Computed values

## Mg at the Σ13 (431)[-111] symmetric tilt grain boundary in fcc Cu, 0.98 nm² per solute atom
r2SCAN results
remark: not checked against measurements
surface segregation energy from a substitutional site in bulk Cu, solute left at its as-cleaved site (negative if bound): -0.73 eV

## gallium at the coincidence-lattice interface of copper (111) with the tantalum-terminated (0001) face of WC-type TaN, area per solute 0.66 nm², supercell with 4:3 surface cells, rotation angle 30°, in-plane strains in TaN of -0.6% and -0.6%
r2SCAN results
remark: not checked against measurements; an idealized interface, with no sites tried inside the TaN; the host has moments that may be an artifact; the conductor would break within itself first
surface segregation energy, substitutional solute in bulk Cu to the TaN fracture surface, negative if bound: -0.34 eV